Calculated properties

Formula; Method; Remark; Interfacial cleavage energy [J/m²]; W_adh (upper limit 2 × metal surface energy) [J/m²]; Wetting angle [°]
Rh(001)/β-gallia-structured Al2O3(100); r2SCAN+rVV10; this method failed a lab check: a work of adhesion's change between two substrates; 0.940; 0.944; 134